Crystal; Symmetry; Case; Functional; Remark; Result
Ru/a-Al2O3/Ru metal–insulator–metal (MIM) stack with (0001) electrode faces; -; interface 2; PBEsol; "one small model of the interface; the same calculation in HSE06 failed its lab check"; E_CBM(oxide) − E_F 1.20 eV
V_Si near the fully strained Si0.75Ge0.25/Si(001) heterointerface; -; 2.1 Å into the Si0.75Ge0.25 from interface 1, at a site bonded to 4 Si; HISS; "one site in one model; shallow levels aren't counted; a nearby site is lower; a lower state of another sort isn't counted"; "stable charge state at the VBM of Si0.75Ge0.25 1 e; stable charge state for the Fermi level at the Si0.75Ge0.25 conduction band minimum -2 e"
pristine (001) facet of C54-type TiSi2; -; B atom (bonded to 3 Cl, and to Si of the surface) of intact adsorbed BCl3, coverage 0.64 per nm²; PBEsol ΔSCF on r2SCAN+rVV10 geometries; "its lab check passed, but had no case like this; the thin slab distorts; the surface is metastable, as it has a lower form"; B 1s core-level binding energy relative to E_F (calibrated against one experimental peak) 191.73 eV
reaction Al(N(CH3)2)(C2H5)* → Al(N(CH3)2)* + C2H5* on Al-terminated γ-TiAl(110); -; -; rev-vdW-DF2; this method missed its lab check; activation energy from the adsorbed reactant 0.84 eV
low-cristobalite SiO2 (101) facet terminated by single silanols at 4.9/nm²; -; "N atom (in C6H16HfN2; bonded to 2 C and Hf; one of 2 alike) of the adsorbed product of the step O-H* + O-Hf(NEtMe)3* → (O)2Hf(NEtMe)2* + HNEtMe (earlier: Hf(NEtMe)4 binds at O-H and loses NEtMe as HNEtMe), coverage 0.61 per nm²"; r2SCAN ΔSCF on r2SCAN+rVV10 geometries; "not checked against measurements; the product may have lower forms"; "XPS chemical shift of N 1s referenced to N bonded to 2 C and one Hf in TEMAHf vapor 0.62 eV; initial-state term ΔE_init of the N 1s binding-energy shift from N with 2 C and one Hf as nearest neighbours in Hf(NEtMe)4 vapour 1.04 eV; N 1s final-state shift vs. N bonded to 2 C and Hf in TEMAHf vapor -0.42 eV"
amorphous In-Ga mixed oxide with a molar In-to-Ga ratio of 1:2; -; "O atom (bonded to 3 Ga; 3.38 Å from the defect) at interstitial H (charge +1; as a hydroxyl; nearest metals Ga at 2.3 Å, In at 2.5 Å, Ga at 2.7 Å, Ga at 2.8 Å and In at 3.1 Å)"; r2SCAN; "not checked against measurements; a learned potential made the glass; without the cell's charged background, about 0.2 eV higher per unit of positive charge; with the core hole its sign may differ"; "O 1s BE shift (initial state only) vs. mean O BE of the defect-free film -0.03 eV; O 1s binding energy shift in the initial-state approximation, relative to the same atom without the defect 0.03 eV"
the reaction Ir(Me-amd)(CO)2(g) → Ir(s) + 11/4 C(s) + CO2(g) + N2(g) + 9/4 CH4(g); -; Me-amd: N,N'-dimethylacetamidinate; rev-vdW-DF2; this method missed its lab check, putting depositions too far uphill; "reaction energy without zero-point or thermal corrections -2.71 eV; reaction Gibbs energy at 200 °C with all gaseous species at partial pressures of 1 bar -4.66 eV; reaction Gibbs energy at 300 °C with all gaseous species at partial pressures of 1 bar -5.02 eV; reaction Gibbs energy at 400 °C with all gaseous species at partial pressures of 1 bar -5.37 eV"
gas-phase dissociation CuCp(PMe3) → CuCp + PMe3; -; -; ωB97M-V//ωB97X-D3(BJ); not checked against measurements; ΔE_diss(0 K) 2.13 eV
polar orthorhombic (Pca21) HfO2 with La on 12.5% of the cation sites and Mo on 6.25% of the cation sites; -; stress-free, one quasi-random Hf26La4Mo2O64 cell, uniform polarization reversal with the polar and spacer layers swapping roles; HSE06 on r2SCAN+rVV10 geometries; not checked against measurements; barrier height for polarization switching 16.2 meV per formula unit
hydroxyl-covered monoclinic ZrO2(-111) with a bridging OH density of 4.5 × 10¹⁴ cm⁻²; -; "C atom (in C3H5O2; bonded to 3 H and C) of reacted EtCOOH (split into C3H5O2 (on Zr) and H (on O)), coverage 0.75 per nm²"; r2SCAN on r2SCAN+rVV10 geometries; other products may be lower; "Bader atomic charge q(C) in the electronic ground state -0.01 e; QTAIM charge of C in the presence of the core hole, including the hole's charge -1.10 e; adsorbate Bader electron gain in the core-hole state (overstates charge transfer) 0.10"
a-SiC:H with 42 at.% H (modeled as Si40C44H60); -; reaction Si-CH3 + H2O → Si-OH + CH4 of one molecule with one Si-CH3 bond, at one 1.88 Å bond picked as typical, with the attacked Si bonded to 4 C, and the leaving C to 3 H and 1 Si at angles of 106°, 108° and 120° to the bond; rev-vdW-DF2 on r2SCAN+rVV10 geometries; "barely checked against measurements; the glass is a bond-switching model; probably about 0.2 eV too low, to judge by coupled cluster on molecules"; "energy of the activated complex relative to the free gas and the bare glass 2.14 eV; reaction barrier measured from the molecule's most stable state beside the bond 2.31 eV"
gas-phase ion-pair formation e⁻ + SnCl(NMe2) → Sn(NMe2)⁺ + Cl⁻ + e⁻; -; -; CCSD(T)//ωB97X-D3(BJ); not checked against measurements; thermochemical threshold at 0 K 6.89 eV
rhombohedral LaAlO3; R-3c; H-H pair (H_i–H_i), in its lowest form at each charge; DD-r2SCAN; "rough, as the host's stress is far from linear; not checked against measurements"; "relaxation volume ΔV_rel of the 0 charge state 7.8 Å3; dE_f/dε for biaxial strain in the (001) plane, tension positive, q = 0 -97 meV/%; minimum ∂E_form/∂ε over orientations, uniaxial tension along [100] with lateral relaxation, charge state 0 -74 meV/%; highest slope of formation energy vs. tensile strain among defect orientations, uniaxial stress along [100], charge 0 22 meV/%"
CH3N* → CH3* + N* on the Si-terminated tetragonal MoSi2(112) surface; -; -; harmonic transition-state theory on optB88-vdW//rev-vdW-DF2; "the same calculation in rev-vdW-DF2 missed its lab check on barriers; the surface itself rearranges"; log10 of the reverse rate constant in s⁻¹ at 300 °C, per site at unit coverages -10.3
wurtzite AlN; P63mc; interstitial H next to interstitial N, charge -2, atom: Al with 1 H at 1.76 Å and 4 N at 1.79 to 1.98 Å, 1.8 Å from the defect; HSE06 ΔSCF on r2SCAN geometries; such values missed their lab check, which had only other elements; Al 2p core-electron binding energy shift (ΔCEBE) relative to the pristine lattice -1.73 eV
additional rhenium atom in the amorphous Ta4N5 matrix; -; relaxed from the largest voids, mean over sites; r2SCAN; "not checked against measurements; a learned potential made the glass; the glass settled further at some sites"; dissolution energy relative to bulk Re 1.66 eV
face-centered cubic Rh(100) with a 0.5 ML homoepitaxial adlayer of randomly occupied lattice sites; -; mean of 2 samples, 116 Å² surface cell; PBEsol + Boltzmann transport; the same calculation in r2SCAN missed its lab check; "1 - p (0 for a specular surface) 0.853; dρ/d(1/t) per surface in the thick-film limit 5.72 μΩ cm nm"
W(110), with half a layer of O in threefold hollows (2×1); -; "etch step *W + *OH + HF(g) → *W-F + H2O(g) (HF turning OH into H2O; once the site has reacted with 1 HF), 1.13 nm² cell"; r2SCAN+rVV10; -; "r(W-F) at the TS, bond formed 2.35 Å; r(O-H) at the TS, bond formed 2.16 Å; F-H separation at the saddle point (bond broken in the reaction) 0.95 Å; O–W separation at the saddle point (shortest of 3 bonds broken in the reaction) 2.13 Å; O–W separation at the saddle point (longest of 3 bonds broken in the reaction) 3.14 Å; lower bound on the imaginary frequency of the transition state 352 1/cm"
Ir(111), with a quarter layer of O in fcc hollows (2×2), after adsorbing 3.9 Cl per nm²; -; reaction HCl(g) → Cl(surface) + 1/2 H2(g), 1.02 nm² cell; r2SCAN+rVV10; this method missed its lab check; average ΔE of reaction over the coverage range from zero to the present coverage -0.77 eV
amorphous In-Ga-Zn oxide (In:Ga:Zn = 3:1:2); -; "O atom (bonded to 2 In, 1 Ga and 1 Zn; 3.26 Å from the defect) at an O vacancy holding one H (charge +1; as H on metal; the missing O was bonded to 4 In; nearest metals In at 2.1 Å, In at 2.3 Å, In at 2.3 Å, In at 2.5 Å and Ga at 3.5 Å)"; LAK on r2SCAN geometries; "such values missed their lab check; a learned potential made the glass"; ¹⁷O QCC (C_Q) 2.91 MHz
a-In-Si-Zn-O with an In:Si:Zn atomic ratio of 3:1:2; -; -; r2SCAN; "a learned potential made the glass; not checked against measurements"; "⟨d(In–O)⟩ 2.188 Å; ⟨d(Si–O)⟩ 1.634 Å; ⟨d(Zn–O)⟩ 2.028 Å; average coordination number of In 5.58; average coordination number of Si 4.00; average coordination number of Zn 4.33"
RuAl intermetallic; Pm-3m; in compression along [111], other stresses relaxed; r2SCAN; -; "minimum Christoffel stiffness over all directions and polarizations (8% strain in compression) 81.6 GPa; minimum Christoffel stiffness over all directions and polarizations (10% strain in compression) 69.7 GPa"
amorphous InGaZnO4 with 6.9 OH per nm²; -; "N atom (in C8H25N4Zr; bonded to 2 C and Zr; one of 2 alike) of reacted Zr(NMe2)4 (turned into C8H25N4Zr (with H from the slab, on Ga and O)), coverage 0.86 per nm²"; HSE06 ΔSCF on r2SCAN+rVV10 geometries; "its lab check passed, but had no case like this; one small patch, and a learned potential made the glass; the surface is metastable, as it has a lower form; other products may be lower"; N 1s binding energy (referenced to the vacuum level of the adsorbate-free surface, calibrated to one measured line) 402.31 eV
the gas-phase dissociative ionization e⁻ + HN3 → N2⁺ + NH + 2 e⁻; -; parent molecule: hydrazoic acid; r2SCAN-D4//ωB97X-D3(BJ); -; thermochemical threshold at 0 K 16.62 eV